Calculated properties

Formula  System  Functional  Remark  Electronic adsorption energy ΔE_ads, exothermic negative [eV]
GeCl4 adsorbed on hydroxylated α-quartz SiO2(0001) with 9.7 geminal OH groups per nm²  molecularly adsorbed at 0.70 per nm²  rev-vdW-DF2//r2SCAN+rVV10  the same calculation in r2SCAN+rVV10 missed its lab check  -0.33